We ran GGA-PBE on MgPdF4 (space group Cmmm) (+2% biaxial strain in the (010) plane) and found that its longest F bond length in the first coordination shell is 2.241 angstrom and its strain perpendicular to the (010) plane is -1.963 %.